Computed values

According to r2SCAN, an O atom (bonded to 1 In and 3 Zn; 2.89 Å from the defect) at interstitial H (charge -1; as a hydroxyl; nearest metals Zn at 2.2 Å, Zn at 2.2 Å, Zn at 2.6 Å, In at 2.7 Å and In at 2.9 Å) in amorphous In-Zn mixed oxide with a molar In-to-Zn ratio of 1:2 (remark: such values missed their lab check; a learned potential made the glass; it may ionize in a larger cell; metals trap two of the electrons, and in HSE06 such forms are almost never as stable as charge +1) has an oxygen-17 quadrupolar coupling C_Q of -2.34 MHz and a η<sub>Q</sub> of 0.52.

According to r2SCAN with semicore states, an O atom (bonded to 1 In and 2 Ga at 1.91 to 2.13 Å) in amorphous In-Ga mixed oxide with a molar In-to-Ga ratio of 1:5 (pristine, quenched model 8) (remark: such values missed their lab check; a learned potential made the glass) has an oxygen-17 quadrupolar coupling C_Q of 6.76 MHz.

According to r2SCAN with semicore states, an O atom (bonded to 2 Ga and 1 Zn at 1.83 to 1.99 Å) in a-InGaZnO (In:Ga:Zn = 2:3:1) (pristine, quenched model 5) (remark: such values missed their lab check; a learned potential made the glass) has an oxygen-17 quadrupolar coupling C_Q of -3.24 MHz.

At the r2SCAN level, an O atom (bonded to 3 Ga; 2.76 Å from the defect) at an O vacancy (charge 0; the missing O was bonded to 1 Ga and 2 Zn; nearest metals Ga at 1.4 Å, Zn at 1.5 Å, Zn at 1.8 Å, Ga at 3.3 Å and Ga at 3.4 Å) in amorphous Ga-Zn mixed oxide with a molar Ga-to-Zn ratio of 1:1 (remark: such values missed their lab check; a learned potential made the glass) shows an oxygen-17 quadrupolar coupling C_Q of 5.01 MHz and a η<sub>Q</sub> of 0.16.

At the r2SCAN level, an O atom (bonded to 3 Ga; 3.23 Å from the defect) (the lower in coupling of 2 such) at interstitial H (charge -1; as a hydroxyl; nearest metals Ga at 2.4 Å, Ga at 2.6 Å, Ga at 2.6 Å, Ga at 2.7 Å and Ga at 2.8 Å) in Ga<sub>2</sub>O<sub>3</sub> (amorphous) (remark: such values missed their lab check; a learned potential made the glass; metals trap two of the electrons; includes a lasting rearrangement of the glass) shows an oxygen-17 quadrupolar coupling C_Q of 5.98 MHz and a η<sub>Q</sub> of 0.48.

At the r2SCAN level, an O atom (bonded to 1 In, 2 Ga and 1 Zn; to 1 In, 1 Ga and 1 Zn without the defect; 3.19 Å from the defect) at an O vacancy with one H 2.9 Å away (charge -1; as H on metal; the missing O was bonded to 2 Ga and 1 Zn; the metals nearest to the vacant site are In at 2.1 Å, In at 2.1 Å, Zn at 2.2 Å, Zn at 3.3 Å and Ga at 3.4 Å) in amorphous In-Ga-Zn oxide (In:Ga:Zn = 2:1:2) (remark: such values missed their lab check; a learned potential made the glass; it may ionize in a larger cell; metals trap two of the electrons, and in HSE06 such forms are almost never as stable as charge +1; includes a lasting rearrangement of the glass) shows an oxygen-17 quadrupolar coupling C_Q of 4.81 MHz and a η<sub>Q</sub> of 0.16.

At the r2SCAN level, an O atom (bonded to 2 In, 1 Ga and 1 Zn; 2.71 Å from the defect) at interstitial H (charge -1; as a hydroxyl; nearest metals Zn at 2.3 Å, In at 2.4 Å, In at 2.5 Å, In at 3.0 Å and In at 3.2 Å) in a-InGaZnO (In:Ga:Zn = 3:1:1) (remark: such values missed their lab check; a learned potential made the glass; it may ionize in a larger cell; metals trap two of the electrons, and in HSE06 such forms are almost never as stable as charge +1) shows an oxygen-17 quadrupolar coupling C_Q of 1.67 MHz and a η<sub>Q</sub> of 0.67.

At the r2SCAN with semicore states level, an O atom (bonded to 4 In at 2.07 to 2.36 Å) in amorphous In-Zn oxide (In:Zn = 5:1) (defect-free, quenched sample 4) (remark: such values missed their lab check; a learned potential made the glass) shows an oxygen-17 quadrupolar coupling C_Q of 1.93 MHz.

According to r2SCAN with semicore states, an O atom (bonded to 1 In and 2 Ga at 1.83 to 2.07 Å) in amorphous In-Ga oxide (In:Ga = 1:2) (defect-free, quenched sample 4) (remark: such values missed their lab check; a learned potential made the glass) has an oxygen-17 quadrupolar coupling C_Q of 5.43 MHz.

According to r2SCAN, an O atom (bonded to 2 Ga and 1 Zn; 2.56 Å from the defect) at an O vacancy with one H 3.9 Å away (charge -1; as H on metal; the missing O was bonded to 1 Ga and 3 Zn; the metals nearest to the vacant site are Ga at 1.6 Å, Zn at 1.6 Å, Ga at 2.0 Å, Ga at 3.2 Å and Ga at 3.3 Å) in a-InGaZnO (In:Ga:Zn = 1:3:2) (remark: such values missed their lab check; a learned potential made the glass; it may ionize in a larger cell; metals trap two of the electrons, and in HSE06 such forms are almost never as stable as charge +1) has an oxygen-17 quadrupolar coupling C_Q of 4.11 MHz and a η<sub>Q</sub> of 0.44.

At the LAK on r2SCAN geometries level, an O atom (bonded to 3 In and 1 Zn; 3.56 Å from the defect) at interstitial H (charge -1; as a hydroxyl; nearest metals Zn at 2.5 Å, Zn at 2.6 Å, In at 2.7 Å, In at 2.8 Å and In at 2.9 Å) in amorphous In-Zn mixed oxide with a molar In-to-Zn ratio of 2:1 (remark: such values missed their lab check; a learned potential made the glass; metals trap two of the electrons, and in HSE06 such forms are almost never as stable as charge +1; includes a lasting rearrangement of the glass; the sign means little, as η is near 1) shows an oxygen-17 quadrupolar coupling C_Q of -0.80 MHz.

According to LAK on r2SCAN geometries, an O atom (bonded to 3 In at 2.04 to 2.18 Å) in a-InGaZnO (In:Ga:Zn = 4:1:1) (pristine, quenched model 6) (remark: such values missed their lab check; a learned potential made the glass) has an oxygen-17 quadrupolar coupling C_Q of 5.33 MHz.

At the LAK on r2SCAN geometries level, an O atom (bonded to 1 In and 2 Ga; 3.73 Å from the defect) at an O vacancy (charge +2; the missing O was bonded to 1 In and 2 Ga; nearest metals In at 2.2 Å, Ga at 2.4 Å, Ga at 3.2 Å, In at 3.7 Å and Ga at 3.8 Å) in a-InGaZnO (In:Ga:Zn = 3:2:1) (remark: such values missed their lab check; a learned potential made the glass) shows an oxygen-17 quadrupolar coupling C_Q of 5.39 MHz.

At the r2SCAN with semicore states level, an O atom (bonded to 3 In at 2.06 to 2.12 Å) (the higher in coupling of 2 such) in In<sub>2</sub>O<sub>3</sub> (amorphous) (pristine, quenched model 6) (remark: such values missed their lab check; a learned potential made the glass) shows an oxygen-17 quadrupolar coupling C_Q of 5.85 MHz.

According to LAK on r2SCAN geometries, an O atom (bonded to 2 Ga and 2 Zn at 1.96 to 2.07 Å) in amorphous Ga-Zn mixed oxide with a molar Ga-to-Zn ratio of 5:1 (pristine, quenched model 4) (remark: such values missed their lab check; a learned potential made the glass; the sign means little, as η is near 1) has an oxygen-17 quadrupolar coupling C_Q of -1.79 MHz.

At the r2SCAN level, an O atom (bonded to 1 In, 1 Ga and 2 Zn; 3.13 Å from the defect) at an O vacancy with one H 4.0 Å away (charge +1; as H on metal; the missing O was bonded to 1 In and 2 Zn; the metals nearest to the vacant site are Zn at 1.8 Å, In at 2.2 Å, Zn at 2.3 Å, In at 2.8 Å and Ga at 3.1 Å) in amorphous InGaZnO4 (cooled at 270 K/ps) (remark: such values missed their lab check; a learned potential made the glass; includes a lasting rearrangement of the glass) shows an oxygen-17 quadrupolar coupling C_Q of 3.88 MHz and a η<sub>Q</sub> of 0.54.